{"formula": "Rh2O3", "sg": "Pbcn", "xc": "r2SCAN", "lattice thermal conductivity along the a axis at 300 K from the Boltzmann transport equation with r2SCAN [W/mK]": 44.01, "lattice contribution to the thermal conductivity along b at 300 K (Boltzmann transport, r2SCAN meta-GGA) [W/mK]": 51.94, "c-axis lattice thermal conductivity at 300 K from the Boltzmann transport equation with r2SCAN [W/mK]": 50.21, "phonon mean free path at 50% cumulative lattice thermal conductivity at 300 K (BTE, r2SCAN) [nm]": 125.5, "isotopically pure average lattice thermal conductivity at 300 K (r2SCAN, BTE) [W/mK]": 48.81, "r2SCAN BTE 4ph share of heat-carrying phonon scattering at T = 300 K [%]": 2.0}
{"formula": "Al5Te4Se4", "sg": "F-43m", "xc": "r2SCAN", "bulk modulus K [GPa]": 42}
{"formula": "hexagonal Li2O2", "xc": "r2SCAN", "lattice thermal conductivity along the a axis at 300 K from the Boltzmann transport equation with r2SCAN [W/mK]": 7.33, "lattice contribution to the thermal conductivity along b at 300 K (Boltzmann transport, r2SCAN meta-GGA) [W/mK]": 7.33, "c-axis lattice thermal conductivity at 300 K from the Boltzmann transport equation with r2SCAN [W/mK]": 5.67, "phonon mean free path at 50% cumulative lattice thermal conductivity at 300 K (BTE, r2SCAN) [nm]": 6.5, "isotopically pure average lattice thermal conductivity at 300 K (r2SCAN, BTE) [W/mK]": 6.85, "r2SCAN BTE 4ph share of heat-carrying phonon scattering at T = 300 K [%]": 18.0}
{"formula": "copper zinc aluminum sulfide (CuZn2AlS4)", "sg": "I-42m, tetragonal", "xc": "r2SCAN", "bulk modulus K [GPa]": 83}